{"compound": "tetragonal Cs₂PbSi", "space_group": "No. 120", "method": "r²SCAN", "formation energy [eV per atom]": -0.3}
{"compound": "monoclinic Ag₅Mn₄Ga₅CrTe₁₅", "space_group": "No. 8", "method": "r²SCAN", "formation energy [eV per atom]": -0.4}
{"compound": "orthorhombic Ti₂Cu₂B₃", "space_group": "No. 63", "method": "r²SCAN", "formation energy [eV per atom]": -0.7}
{"compound": "orthorhombic AgBiO₂", "space_group": "No. 39", "method": "HSE06", "calculated least direct gap [eV]": 1.93}
{"compound": "tetragonal Fe₂Rh", "space_group": "No. 139", "method": "r²SCAN", "magnetic moment [μB per atom]": 2.3}
{"compound": "orthorhombic Ag₂HgBr₄", "space_group": "No. 65", "method": "HSE06", "calculated least direct gap [eV]": 1.79}
{"compound": "CaAlB3O7", "space_group": "Cmme", "method": "r²SCAN", "density [g/cm³]": 3.45, "energy above competing phases [meV/atom]": -5, "cohesive energy [eV/atom]": 6.63, "measured": "density 3.44 g/cm³ (johachidolite)"}
{"compound": "monoclinic Sc₃HfSi₄O₁₃N", "space_group": "No. 10", "method": "r²SCAN", "magnetic moment [μB per atom]": 0.0}
{"compound": "orthorhombic Nd₂MnTe₇", "space_group": "No. 63", "system": "wavelength: 633, thickness: 10", "method": "r2SCAN+rVV10", "contrast of the reflectance between polarisations at 633 nm [points]": 42}
{"compound": "ReB2S4", "space_group": "P-1", "system": "(001) surface", "method": "r2SCAN+rVV10", "surface energy [J/m²]": 0.1}
{"compound": "tetragonal LiInSi₂N₄", "space_group": "No. 82", "method": "r²SCAN", "shear modulus [GPa]": 103, "Young's modulus [GPa]": 259}
{"compound": "Pt2In2O7", "space_group": "Fd-3m", "system": "temperature: 300", "method": "r²SCAN", "lattice thermal conductivity along c at 300 K by the Boltzmann equation in r2SCAN [W/(m K)]": 15.23}
{"compound": "trigonal Co₂PtAl₃ (0001)", "space_group": "No. 164", "method": "r²SCAN", "surface energy [J/m²]": 2.3}
{"compound": "Ruddlesden-Popper Sr2TiO4", "space_group": "I4/mmm", "method": "G₀W₀@r2SCAN", "complexity factor of the electrons by G0W0": 5, "electron mass by G0W0, in the lightest direction [mₑ]": 0.47, "assured complexity factor of the electrons by G0W0": 4.1, "assured density-of-states mass of the electrons by G0W0 [mₑ]": 1.75}
{"compound": "ZrZn3", "space_group": "Pm-3m", "system": "spin-orbit: if heavy", "method": "anisotropic Eliashberg theory in r2SCAN", "superconducting temperature by anisotropic Eliashberg theory in r2SCAN, with any correction for spin-orbit coupling [K]": 2.3}
{"compound": "Ta3B2S3", "space_group": "P3m1", "method": "r²SCAN", "bulk modulus [GPa]": 63}
{"compound": "tetragonal Zn₄Sb₂Te₃ (001)", "space_group": "No. 115", "method": "r2SCAN+rVV10", "surface energy [J/m²]": 0.5}
{"compound": "tetragonal Ga₂SnTe₄", "space_group": "No. 85", "method": "r2SCAN+rVV10", "formation energy [eV per atom]": -0.3}
{"compound": "trigonal Cd₂ZnBr₆", "space_group": "No. 162", "method": "r²SCAN", "magnetic moment [μB per atom]": 0.0}
{"compound": "tetragonal NiMn₂O₄", "space_group": "No. 91", "system": "double counting: following, bands: r2scan, kelvin: 600, wavelength: 633", "method": "r2SCAN+DMFT at 600 K with no U on the anions, paramagnetic, at long wavelengths", "remark": "with a gap that is probably too wide", "long-wave refractive index by DMFT": 2.10}
{"compound": "tetragonal Hf₂Au₃ (110)", "space_group": "No. 139", "method": "r2SCAN+rVV10", "surface energy [J/m²]": 1.7}
{"compound": "rhombohedral Y₄BiPdTe₃ (101̄1)", "space_group": "No. 160", "method": "r2SCAN+rVV10", "surface energy [J/m²]": 0.7}
{"compound": "monoclinic Si₄N₅", "space_group": "No. 12", "system": "temperature: 300", "method": "r²SCAN", "lattice thermal conductivity along c at 300 K by the Boltzmann equation in r2SCAN [W/(m K)]": 83.52}
{"compound": "Mo", "method": "linear response in r2SCAN", "electron-phonon coupling λ": 0.43, "measured": "electron–phonon coupling constant 0.41 (bcc)"}
{"compound": "trigonal CdTe₄", "space_group": "No. 152", "method": "r2SCAN+rVV10", "calculated band gap [eV]": 0.8}
{"compound": "hexagonal GaAl₂Si₂As₃ (101̄0)", "space_group": "No. 186", "method": "r2SCAN+rVV10", "surface energy [J/m²]": 1.2}
{"compound": "orthorhombic LaAsSe (001)", "space_group": "No. 62", "method": "r2SCAN+rVV10", "ionization energy [eV]": 5.6}
{"compound": "monoclinic CaThNb₂O₈", "space_group": "No. 5", "method": "r²SCAN", "volume [Å³ per atom]": 13}
{"compound": "cubic Mg₃VS₄ (100)", "space_group": "No. 221", "method": "r2SCAN+rVV10", "surface energy [J/m²]": 0.7}
{"compound": "tetragonal ZnNi₄O₅", "space_group": "No. 87", "method": "r2SCAN+U", "volume [Å³ per atom]": 9}
{"compound": "orthorhombic TaWCN", "space_group": "No. 25", "method": "r²SCAN", "volume [Å³ per atom]": 11}
{"compound": "monoclinic Y₂Ge₂O₇ (110)", "space_group": "No. 12", "method": "r2SCAN+rVV10", "ionization energy [eV]": 6.8}